Computed values

- adsorbate-free hexagonal-phase La2O3(0001), ordered monolayer of the amine C12H27N (R-NH2 → RNH2*, R = dodecyl), 3.74 molecules/nm², 2 per cell: optB88-vdW on rev-vdW-DF2 geometries (remark: not checked against measurements) ΔE_rxn per molecule (vs uncoated surface + gas, negative if favourable) -2.11 eV
- Si(110) with every atop Si site capped by one H atom, ordered monolayer of the alkene C14H28 (Si-H* + R-CH=CH2 → Si-CH2CH2R*, R = dodecyl), 3.19 molecules/nm², 2 per cell: rev-vdW-DF2 (remark: not checked against measurements) ΔE_rxn per molecule (vs uncoated surface + gas, negative if favourable) -2.26 eV, area-normalised energy of reaction between the uncoated substrate and the vapour (negative when exothermic) -7.2 eV/nm²
- bare AlN(10-10), ordered monolayer of the sulfonic acid C12H26O3S (R-SO3H → RSO3* + H*, R = dodecyl, H* on a surface anion), 4.32 molecules per nm², 2 per cell: BEEF-vdW on rev-vdW-DF2 geometries (remark: not checked against measurements) ΔE_rxn per molecule (vs uncoated surface + gas, negative if favourable) -4.84 eV
- pristine (111) facet of Rh, ordered monolayer of the alkyne C14H26 (R-C≡CH → RCC* + ½ H2, R = dodecyl), 4.02 molecules/nm², 1 per cell: optB88-vdW on rev-vdW-DF2 geometries (remark: not checked against measurements) ΔE_rxn per molecule (vs uncoated surface + gas, negative if favourable) -3.23 eV